DFT results

formula & space group & system & method & remark & electron effective mass m* [m_0] \\
\hline
Al₂GaSe₃ & C2/m & - & r2SCAN+D3(BJ) & doubtful & 0.33 \\
TiRuAl2 & F-43m & +2.25% biaxial strain in the (111) plane & MVS & - & 0.45 \\
SrPb₂Te₃ & P3̄m1 & on the lattice of SrSn2Te3 & HSE & - & 0.19 \\
KRhSe2 & R-3m & +2% uniaxial strain along [0001] & r²SCAN & - & 0.33 \\
sulphur dioxide & Aea2 & at 6 GPa & HSE12s & - & 1.51 \\
Cd₅MgS₃Te₃ & Cm & - & mTASK & - & 0.21 \\
α-manganese dioxide & - & - & r²SCAN & not the ground state & 2.12 \\
Al₇P₄As₃ & R3m & - & r²SCAN & - & 0.33 \\
Pb₂CdSnSe₄ & R3̄m & - & HSE & - & 0.15 \\
NaLi₃Nb₄O₁₂ & Im3̄m & - & r2SCAN+rVV10 & doubtful & 0.42 \\
C4H12Cl2PtS2 & P21/c & - & DFT-LDA & - & 1.23 \\
Cs₂ScAlF₄Cl₄ & I4/mmm & - & GGA-PBEsol & doubtful & 5.28 \\
Al3GaO4 & C2 & -1% biaxial strain in the (001) plane & MS2 & doubtful & 0.90 \\
HfGeN₂O & Cc & -1.5% biaxial strain in the (001) plane, other dimensions held & HSE & - & 0.56 \\
ZrPtS₄ & P2/m & -1% uniaxial strain along [001] & rVV10 & - & 0.43 \\
WMoO₆ & - & 2D sheet, -0.8% biaxial strain in its plane & TASK & - & 0.52 \\
K₄Cu₂AsSb & Amm2 & - & DFT-LDA & - & 0.25 \\
Ga₂O₆BrCl & R3m & - & mTASK & - & 0.71 \\
Zn₈SeTe₇ & R3m & - & GGA-PBEsol & - & 0.11 \\
CH₄N₂Se & Pnma & on the lattice of CH4N2S & HSE06+D3 & - & 1.39 \\
K2CaBr4 & I4/mmm & - & LAK & - & 0.41 \\
BAsH₅Br & Cmc2₁ & - & PBEsol+D3 & - & 0.95 \\
BiSbSe₄ & P1̄ & - & vdW-DF-C09 & - & 0.18 \\
C4S6 & P21/c & at 6 GPa & rVV10 & - & 0.90 \\